Relaxed structures from a DFT study of an O vacancy near the interface of amorphous Al2O3 on β-Ga2O3(-201)

They can include metastable forms and reference structures, such as a clean host or a free molecule. Learned potentials proposed many of the starting structures, and made any amorphous part.

A periodic cell (Al96Ga120O323, charge +2), relaxed in HSE06:
539
Lattice="10.9108 10.5813 0 -10.2616 10.5813 0 0 0 25.3893" pbc="T T T"
Al 0.468 9.935 0.032
Al 0.801 20.536 0.024
Ga -4.615 8.692 0.113
Ga 5.973 8.699 0.11
Ga 3.678 6.668 0.216
Ga 4 17.243 0.216
Ga -0.702 2.271 0.351
Ga 1.697 4.246 0.429
Ga -2.428 10.734 0.42
Ga 8.171 10.739 0.427
Ga -0.383 12.832 0.364
Ga 2.01 14.821 0.439
O 3.383 4.864 0.812
O -5.14 6.949 0.766
O 5.45 6.955 0.765
O 3.697 15.44 0.813
O -2.978 9.084 1.023
O 7.613 9.087 1.018
O 0.998 2.68 1.07
O 0.411 5.524 1.067
O -5.816 9.961 1.096
O 4.764 9.958 1.103
O 1.314 13.254 1.076
O -4.049 14.601 1.142
O 0.727 16.105 1.07
O -2.189 6.138 1.169
O -0.668 11.053 1.176
O 9.929 11.06 1.173
O -3.612 12.022 1.25
O -6.366 12.501 1.226
O 4.209 12.494 1.238
O 6.535 14.601 1.158
O -1.866 16.725 1.165
O 2.614 7.694 1.293
O -0.097 8.497 1.321
O -8.732 10.434 1.317
O 1.846 10.429 1.321
O 6.981 12.02 1.259
O 2.938 18.277 1.288
O 0.23 19.082 1.315
O -1.762 3.389 1.424
O -1.437 13.972 1.419
Ga -4.135 5.892 2.006
Ga -3.809 16.479 2.005
Ga -5.921 14.349 2.077
Ga 4.663 14.346 2.078
Ga 1.041 7.189 2.249
Ga -1.897 8.032 2.183
Ga -7.365 9.282 2.153
Ga 3.217 9.28 2.162
Ga -8.185 12.189 2.227
Ga 2.399 12.185 2.232
Ga 1.365 17.776 2.245
Ga -1.572 18.615 2.181
Ga -5.19 11.38 2.406
Ga 5.393 11.377 2.41
Ga -1.209 4.949 2.485
Ga -2.992 13.486 2.466
Ga 7.596 13.485 2.477
Ga -0.884 15.532 2.477
Ga 0.256 10.11 2.631
Ga 0.583 20.693 2.625
O 4.939 5.319 3.11
O -3.473 7.368 3.138
O 7.115 7.371 3.142
O 5.258 15.899 3.108
O 2.764 3.216 3.153
O 3.083 13.798 3.154
O -0.691 6.715 3.266
O -6.942 10.974 3.292
O 3.638 10.969 3.298
O -4.754 13.111 3.33
O 5.83 13.106 3.332
O -0.37 17.298 3.264
O -2.92 4.636 3.364
O 2.075 6.032 3.438
O -6.3 8.192 3.416
O 4.285 8.19 3.426
O 1.481 8.833 3.416
O 9.253 9.457 3.448
O -2.597 15.22 3.359
O 2.395 16.616 3.433
O 1.807 19.415 3.41
O 0.624 1.082 3.48
O -1.336 9.458 3.45
O -4.135 10.262 3.511
O 6.452 10.259 3.512
O 0.942 11.665 3.482
O -0.064 3.93 3.579
O -1.945 12.354 3.604
O 8.647 12.351 3.606
O 0.254 14.515 3.579
Ga 4.108 17.08 3.945
Ga 3.786 6.496 3.956
Ga -4.601 8.54 4.004
Ga 5.984 8.539 4.011
Ga -0.579 2.265 4.149
Ga 1.661 4.357 4.068
Ga -0.26 12.849 4.149
Ga 1.98 14.941 4.064
Ga -2.473 10.69 4.157
Ga 8.115 10.688 4.153
Ga -0.824 6.867 5.136
Ga -7.059 11.09 5.149
Ga -0.504 17.449 5.132
Ga -3.019 4.751 5.21
Ga 3.519 11.09 5.154
Ga -4.878 13.219 5.189
Ga 5.708 13.215 5.189
Ga -2.701 15.336 5.206
Ga 1.711 19.523 5.246
Ga 1.382 8.943 5.254
O -1.318 5.195 5.734
O -7.516 9.424 5.749
O -5.364 11.535 5.723
O 5.217 11.531 5.718
O -1.002 15.781 5.742
O 1.172 17.852 5.75
O 0.853 7.27 5.751
O 3.065 9.425 5.76
O 7.4 13.65 5.758
O -3.189 13.656 5.764
O 1.505 4.472 5.939
O 3.677 6.593 5.873
O -4.718 8.696 5.894
O 5.868 8.693 5.903
O 1.82 15.056 5.936
O 3.997 17.172 5.859
O -0.71 2.368 6.005
O -4.167 5.941 5.957
O -1.967 8.039 5.961
O 0.212 10.15 6.007
O -2.574 10.832 6.004
O 8.014 10.823 5.999
O -8.183 12.276 5.982
O 2.39 12.276 5.981
O -0.392 12.958 6.004
O -6.027 14.405 5.959
O 4.555 14.402 5.95
O -3.842 16.519 5.978
O -1.643 18.61 5.979
O 0.542 20.728 6.002
Ga -3.531 7.476 6.949
Ga -6.482 8.338 6.929
Ga 4.098 8.339 6.944
Ga 5.18 15.949 6.932
Ga 2.227 16.798 6.948
Ga 0.511 1.122 6.983
Ga 2.688 3.238 6.977
Ga -0.292 4.128 6.987
Ga 4.851 5.367 6.951
Ga 1.903 6.219 6.96
Ga 7.05 7.474 6.965
Ga -1.355 9.576 6.989
Ga 9.235 9.579 6.982
Ga -4.331 10.476 6.976
Ga 6.251 10.471 6.967
Ga 0.827 11.704 6.989
Ga -2.159 12.595 7.019
Ga 8.431 12.592 7.02
Ga 3.007 13.818 6.967
Ga 0.026 14.71 6.985
O 2.852 18.348 7.946
O 0.922 2.885 7.997
O -1.856 3.559 8.01
O 3.107 5.015 8
O 0.349 5.647 8.002
O -5.312 7.112 7.971
O 5.275 7.116 7.995
O 2.524 7.773 7.961
O -3.133 9.218 7.991
O 7.456 9.217 7.997
O -5.871 9.881 7.976
O 4.712 9.883 7.98
O 9.631 11.332 8.024
O -0.956 11.353 8.025
O -3.716 12.017 8.029
O 6.866 12.012 8.003
O 1.235 13.472 7.998
O -1.532 14.138 8.027
O 3.426 15.592 7.981
O 0.668 16.23 8.012
O -2.508 6.416 8.224
O -0.324 8.517 8.237
O -8.718 10.639 8.227
O 1.856 10.644 8.244
O -6.535 12.768 8.24
O 4.039 12.765 8.223
O -4.381 14.889 8.241
O 6.209 14.891 8.218
O 0.001 19.106 8.245
O -2.195 16.995 8.263
Ga -3.013 4.749 8.786
Ga -0.81 6.835 8.781
Ga 1.377 8.952 8.77
Ga -7.018 11.076 8.757
Ga 3.562 11.077 8.761
Ga -4.856 13.216 8.82
Ga 5.726 13.213 8.783
Ga -2.694 15.315 8.805
Ga -0.489 17.427 8.772
Ga 1.714 19.531 8.752
Ga 0.794 3.012 9.848
Ga -5.418 7.224 9.83
Ga -3.244 9.33 9.845
Ga 7.33 9.36 9.84
Ga 1.1 13.595 9.846
Ga 3.303 15.706 9.84
Ga 2.987 5.13 9.867
Ga 5.155 7.226 9.856
Ga 9.524 11.435 9.877
Ga -1.084 11.47 9.877
O 0.304 1.328 10.413
O 2.489 3.45 10.419
O -3.737 7.66 10.43
O 6.851 7.689 10.448
O -1.569 9.79 10.435
O 0.6 11.933 10.445
O 2.79 14.04 10.412
O 4.982 16.149 10.435
O 4.671 5.564 10.471
O 9.014 9.752 10.481
O -0.368 4.2 10.627
O -6.585 8.406 10.615
O 1.251 9.074 10.638
O -4.405 10.527 10.633
O 6.176 10.554 10.611
O -7.134 11.199 10.626
O 3.438 11.204 10.631
O 8.365 12.635 10.649
O 1.588 19.65 10.62
O -3.116 4.857 10.662
O 1.832 6.315 10.683
O -0.917 6.963 10.654
O 4.012 8.418 10.65
O -2.222 12.648 10.738
O -4.94 13.337 10.708
O 5.616 13.329 10.652
O -0.072 14.75 10.678
O -2.817 15.413 10.692
O 2.143 16.892 10.659
O -0.611 17.56 10.669
Ga -1.92 3.615 11.633
Ga -5.962 9.946 11.613
Ga 4.641 9.971 11.633
Ga -8.906 10.846 11.623
Ga 1.668 10.841 11.627
Ga 3.847 12.97 11.647
Ga 0.586 16.288 11.624
Ga -2.417 17.142 11.601
Ga 2.784 18.431 11.646
Ga 0.252 5.733 11.662
Ga -2.701 6.588 11.689
Ga 2.441 7.86 11.668
Ga -0.506 8.71 11.661
Ga -3.805 12.047 11.671
Ga 6.804 12.072 11.651
Ga -6.738 12.975 11.671
Ga -1.632 14.201 11.737
Ga 6.016 15.075 11.689
Ga -0.126 19.285 11.652
Ga -4.575 15.083 11.79
O 0.093 10.284 12.623
O -8.282 12.369 12.644
O 2.284 12.389 12.635
O 0.437 20.843 12.628
O -1.472 5.379 12.749
O -4.272 6.03 12.696
O -2.065 8.128 12.659
O -7.716 9.601 12.661
O 2.865 9.605 12.674
O -5.544 11.74 12.728
O 5.054 11.733 12.708
O 7.247 13.84 12.723
O -6.158 14.521 12.696
O 4.436 14.518 12.652
O -1.189 15.986 12.72
O -3.951 16.659 12.71
O -0.883 2.551 12.829
O 0.668 7.538 12.798
O -4.941 8.875 12.848
O 5.719 8.9 12.837
O 7.859 10.939 12.827
O 1.027 18.158 12.782
O 1.273 4.663 12.858
O -2.789 10.991 12.886
O -3.295 13.897 12.927
O 1.589 15.263 12.857
O -1.672 18.524 12.927
O 3.442 6.844 12.966
O -0.636 13.201 13.028
O 3.767 17.409 12.951
Ga 0.808 2.979 13.386
Ga -3.245 9.289 13.371
Ga -1.077 11.448 13.369
Ga 9.535 11.459 13.355
Ga 1.12 13.583 13.364
Ga 3.271 15.71 13.425
Ga 2.933 5.15 13.453
Ga -5.44 7.223 13.461
Ga 5.135 7.284 13.463
Ga 7.391 9.292 13.468
Al -1.162 17.009 14.156
Al 2.757 9.736 14.439
Al -7.788 9.762 14.424
Al -5.66 11.77 14.519
Al 5.004 11.773 14.507
Al 7.207 13.937 14.513
Al -1.436 5.437 14.553
Al 0.534 7.648 14.61
Al 0.985 18.352 14.609
Al -3.428 13.847 14.74
O -6.151 10.131 14.95
O 4.417 10.156 14.931
O 6.626 12.325 14.974
O 0.393 16.754 14.994
O -2.051 3.846 15.056
O 0.162 5.977 15.114
O -8.98 10.833 15.135
O 1.595 10.849 15.143
O -4.042 12.222 15.085
O 0.718 2.91 15.213
O 2.115 8.262 15.18
O -3.33 9.331 15.238
O -1.289 11.458 15.188
O 9.405 11.577 15.191
O 1.084 13.483 15.209
O -4.607 15.113 15.243
O 5.977 15.071 15.207
O 3.171 15.616 15.236
O 2.556 18.858 15.189
O 2.844 5.06 15.262
O -2.596 6.584 15.284
O -5.268 7.301 15.319
O 5.275 7.413 15.319
O 7.249 9.52 15.288
O 3.874 12.898 15.34
O -6.768 12.894 15.362
O -2.352 17.353 15.354
O -0.283 19.393 15.378
O -0.656 8.72 15.465
Al -4.174 5.995 15.921
Al 2.252 12.282 15.937
Al -3.904 16.701 15.91
Al -3.076 10.977 16.007
Al -8.434 12.297 16.019
Al 4.002 3.917 16.098
Al 7.608 11.284 16.133
Al 4.388 14.483 16.112
Al -0.956 2.736 16.203
Al -5.07 8.952 16.184
Al 5.516 9.092 16.19
Al -0.2 10.371 16.229
Al 10.506 10.392 16.162
O -2.222 13.817 16.177
Al -2.152 8.048 16.341
Al -0.405 13.412 16.271
Al 1.333 5.181 16.454
Al 8.416 8.419 16.505
Al 1.754 15.809 16.455
Al 2.28 8.365 16.989
O -4.638 10.588 17.032
O 5.909 10.764 17.037
Al 2.659 18.924 17.003
O 0.115 1.388 17.12
O 8.286 12.844 17.06
O -0.116 4.177 17.182
O 0.305 12.01 17.172
O 0.343 14.829 17.169
O 1.459 6.819 17.345
O -3.815 8.021 17.335
O -6.636 9.007 17.278
O 3.891 9.105 17.267
O 8.7 10.23 17.253
O -1.932 10.463 17.292
O 1.8 17.408 17.316
O 2.634 4.205 17.433
O -3.66 5.22 17.404
O 6.716 8.177 17.379
O 0.982 9.536 17.446
O 3.045 14.853 17.432
O -3.455 16.015 17.448
O -7.66 11.584 17.534
O 2.877 11.675 17.531
O 1.342 20.057 17.456
O -5.181 14.157 17.621
O -1.298 7.135 17.705
O 5.425 14.084 17.675
O -0.966 17.861 17.702
Al -6.172 10.687 17.896
Al 4.374 10.769 17.919
Al -3.294 14.201 17.872
Al 7.295 13.969 18.098
Al -9.197 11.023 18.299
Al 1.354 11.076 18.284
Al -2.073 16.628 18.335
Al -2.397 5.905 18.398
Al 3.809 4.161 18.715
Al 0.306 7.392 18.719
Al 4.176 14.735 18.745
Al 0.643 18.062 18.687
O -1.767 14.887 18.777
Al -0.367 4.092 18.919
Al -2.48 11.095 18.886
Al 8.123 11.136 18.854
O -3.519 12.593 18.871
Al -0.012 14.768 18.901
O -2.122 4.227 18.992
Al -3.946 8.256 19.115
Al 6.609 8.312 19.151
O 6.948 12.495 19.179
O 0.103 5.735 19.567
O 2.09 7.925 19.607
O -5.805 11.059 19.614
O 0.43 16.388 19.552
O 2.441 18.513 19.588
O 4.168 5.598 19.651
O -3.103 6.797 19.741
O -5.649 8.377 19.702
O 4.903 8.374 19.718
O -3.049 9.624 19.732
O 7.552 9.659 19.734
O 4.662 11.057 19.662
O 4.523 16.185 19.667
O -2.77 17.427 19.735
O 0.489 2.873 19.847
O 0.772 13.505 19.84
O -0.297 8.593 19.915
O 1.467 10.788 19.945
O -1.144 11.282 19.946
O 9.49 11.288 19.892
O 0.052 19.201 19.931
O -9.075 10.769 19.961
O -6.745 13.535 19.963
O 3.797 13.553 19.997
Al -6.965 7.217 20.123
Al 3.595 7.206 20.128
Al -4.962 12.704 20.167
Al 5.53 12.665 20.284
Al 1.971 3.068 20.805
Al 1.226 9.124 20.835
Al 4.404 9.745 20.801
Al -6.132 9.764 20.782
Al 2.248 13.68 20.813
Al -0.042 1.291 20.919
Al -1.519 9.598 20.907
Al 9.072 9.627 20.889
Al 0.26 11.871 20.929
O -4.401 14.326 20.888
Al 1.572 19.707 20.851
O 6.122 14.315 20.965
Al 5.044 5.314 21.308
Al 0.327 5.802 21.318
Al 0.65 16.437 21.306
Al -2.595 6.494 21.421
Al 5.353 15.902 21.351
Al -2.269 17.102 21.407
O 1.682 4.657 21.653
O -7.641 9.449 21.741
O 1.982 15.268 21.663
O -1.346 5.233 21.848
O -6.485 6.891 21.799
O 4.095 6.866 21.798
O 2.906 9.437 21.756
O -1.02 15.829 21.813
O 1.588 1.837 21.949
O -1.928 8.029 21.936
O 0.029 10.238 21.926
O -4.761 12.075 21.869
O 1.879 12.432 21.944
O -1.596 18.629 21.932
O 0.352 20.84 21.924
O 0.906 7.31 21.995
O 5.725 12.065 21.971
O 1.248 17.933 21.995
O -4.178 6.251 22.089
O 6.409 6.254 22.067
O -5.027 9.347 22.078
O 5.541 9.336 22.076
O -1.079 2.219 22.244
O -0.763 12.798 22.248
O -2.421 10.538 22.339
O 8.153 10.561 22.331
O 4.301 4.381 22.695
Al -4.082 10.672 22.742
Al 6.488 10.661 22.75
Al -4.626 13.713 22.706
Al -5.095 7.669 22.825
Al 5.483 7.66 22.821
Al 5.925 13.726 22.764
O 4.606 15.003 22.763
Al -1.697 3.734 22.914
Al -1.361 14.33 22.901
Al 2.673 4.762 23.15
Al -0.989 11.234 23.234
Al 9.596 11.242 23.225
Al 2.966 15.354 23.168
O -3.398 3.696 23.49
Al -7.466 9.426 23.541
O -3.064 14.283 23.461
Al 3.101 9.418 23.553
Al 1.744 1.734 23.675
Al 0.988 7.368 23.727
Al -1.952 8.3 23.685
Al 2.054 12.314 23.672
Al 1.314 17.973 23.732
Al -1.629 18.893 23.68
O -3.662 7.981 23.986
O 6.921 7.983 23.977
O 2.073 3.422 24.139
O -7.197 11.128 24.085
O 3.371 11.124 24.09
O 2.369 14.003 24.141
O 2.219 6.136 24.197
O -0.712 7.044 24.243
O -6.308 8.18 24.178
O 4.269 8.173 24.177
O 2.527 16.733 24.207
O -0.385 17.639 24.236
O 1.53 8.95 24.261
O 1.867 19.553 24.253
O 0.247 1.042 24.359
O -0.839 4.151 24.421
O -1.162 9.732 24.412
O 9.428 9.741 24.405
O 0.564 11.612 24.36
O -4.979 12.988 24.352
O 5.59 13.005 24.405
O -0.519 14.757 24.405
O -4.385 10.51 24.49
O 6.186 10.506 24.497
O -1.996 12.262 24.681
O 8.591 12.261 24.683
Al -5.764 11.561 25.134
Al 4.807 11.558 25.14
Al -3.447 13.463 25.122
Al 7.139 13.457 25.147
Al -0.994 5.664 25.306
Al -0.671 16.259 25.299
